First-principles data

[harmonic transition-state theory on RPBE//rev-vdW-DF2] reaction MoO2(acac)2* → MoO2(acac)* + acac* on Mo(110) precovered with 14.3 Al per nm², 1.75 nm² cell, acac: acetylacetonate (remark: the barrier may be too high, as the path starts above the reactants' lowest state; a lower path, on which other bonds change too, may exist; only an estimate, as no saddle converged; may be too fast, as any rise to the separated fragments isn't counted; further bonds break past the saddle): base-10 logarithm of the forward reaction rate constant in s⁻¹ at 200 °C = 1.1, base-10 logarithm of the forward reaction rate constant in s⁻¹ at 300 °C = 3.4, base-10 logarithm of the forward reaction rate constant in s⁻¹ at 400 °C = 5.0, log10 of the reaction probability per gas-surface collision at 300 °C = -0.3
[B3LYP-D4/C-PCM] the second intermediate in the aqueous cleavage of the Si-Ge bond of Si(OH)3-Ge(SiH3)3 (a cluster model of SiGe) by HF, 3 further explicit waters, etchant at 1 mol/L, associative path; at this point: with the bond broken and a new group on the center: Si–Ge_LG distance (LG: leaving group) = 4.112 Å, length of the new Si-F bond = 1.606 Å, entering group–reaction centre–leaving group bond angle = 155 deg